{"compound": "bare Si(100), with buckled dimers (p(2×2))", "system": "one impact of a neutral 15 eV Ar atom, incident along the normal, aimed at a point 0.1 Å from the middle of the widest gap between the top atoms, on a line that passes 2.00 Å from Si 1.4 Å below the top and 0.10 Å from Si 2.7 Å below the top, slab at 0 K, depths below the host's highest atom, negative above it", "method": "r²SCAN molecular dynamics", "remark": "one trajectory, not a mean", "kinetic energy of the projectile (at 87.7 fs) [eV]": 0.03, "kinetic energy of the projectile (at 212.7 fs) [eV]": 0.04, "kinetic energy of the projectile (at 338.7 fs) [eV]": 0.24, "kinetic energy of the projectile (at 464.7 fs) [eV]": 0.39, "kinetic energy of the projectile (at 587.7 fs) [eV]": 0.49}